DFT results

When IrRhAl₂ in #123 is calculated with DFT (PBEsol), the in-plane ρ0 × λ (⊥ c) is 16.54 10⁻¹⁶ Ω m², the bulk resistivity × MFP, c direction is 20.14 10⁻¹⁶ Ω m², the Hill-averaged shear modulus GH is 103.6 GPa, the Hill Young's modulus EH is 270.4 GPa, the c11 is 387.2 GPa and the c12 is 124.8 GPa.
When PtAg₂ in #139 is calculated with DFT (PBE), the in-plane ρ0 × λ (⊥ c) is 7.929 10⁻¹⁶ Ω m² and the bulk resistivity × MFP, c direction is 13.37 10⁻¹⁶ Ω m².